Formula & Space group & System & Functional & Remark & DFT-r2SCAN energy of side-by-side H2S dissociation products [eV] \\
\hline
fluorite-type nickel disilicide(111) slab & - & - & r2SCAN & on (111), next to Si & -1.13 \\
NiIrSn & P63/mmc & (11-20) surface & r2SCAN & on (11−20), S next to Ni and Sn, H to Ir & -1.45 \\